Calculated properties

| Crystal | Space group | Case | Method | Result |
|---|---|---|---|---|
| Cu1 I1 Mn1 Se1 | #129 | - | PBE | mass per unit volume 4.67 g cm⁻³; energy relative to competing phases 15 meV per atom; atomisation energy per atom 3.17 eV/atom |
| AgAuF4 | I4/mcm | - | rev-vdW-DF2 | mass per unit volume 7.02 g cm⁻³; energy relative to competing phases -69 meV per atom |
| Bi3 Mn4 Sr1 Te2 | #187 | - | r2SCAN | mass per unit volume 7.31 g cm⁻³; energy relative to competing phases 89 meV per atom; atomisation energy per atom 3.07 eV/atom; D(EF) 0.32 per eV per atom |
| Au2 Ti1 | #139 | spin polarisation off | r2SCAN | mass per unit volume 14.55 g cm⁻³; atomisation energy per atom 4.31 eV/atom; D(EF) 0.71 per eV per atom |